First-principles data

PBE gives 4H-SiC (P63mc) (+1% biaxial strain in the (11-20) plane) a calculated direct band gap of 3.243 eV. In experiments on unstrained SiC (cubic, F-43m), the smallest direct gap is 6.0 eV (300 K).
PBEsol predicts that Ta2W2CN3 (Imm2, #44) (+2.4% uniaxial strain along [100]) has an atomic volume of 10.6 Å³ per atom.
GFN1-xTB (tight binding) gives Al2PAs (R3m) (+2.4% biaxial strain in the (0001) plane) an atomic volume of 22.2 Å³ per atom.
PBE predicts that Na2TiWO6 (R3) (-1.5% uniaxial strain along [11-20]) has an E_strained − E_unstrained of 1.190 meV per atom and an axial stress under uniaxial loading (tensile positive) of -2.225 GPa.
SevenNet-l3i5 (machine-learned potential) gives copper indium telluride (CuInTe2) (R-3m, #166) a lowest optical-branch frequency at the BZ center (negative for an imaginary mode) of 35.33 1/cm.
PBEsol predicts that Cs2LiGaI6 (P4/mmm) has an atomic volume of 38.3 Å³ per atom.
r²SCAN predicts that WCrP2I2 (P-6m2, #187) has an average DOS within approximately ±0.2 eV of the Fermi level of 0.629 states/eV per atom.
PBE+D3(BJ) gives PbGeI6 (P312, #149) an atomic volume of 38.3 Å³ per atom.